Task: estimate the r2SCAN result for the (102) facet of NiPt$_{3}$ [No. 123] (outermost layer Pt, subsurface NiPt).
Answer: surface energy 1.8 J/m²

Q: What does HSE06 give for In on Ga's site next to interstitial N in wurtzite GaN [P63mc]?
A: The binding energy (positive if they attract) (Fermi level at the valence band's top) is -0.18 eV, the binding energy (positive if they attract) (Fermi level at mid-gap) is -0.24 eV and the binding energy (positive if they attract) (between neutral defects) is -0.22 eV.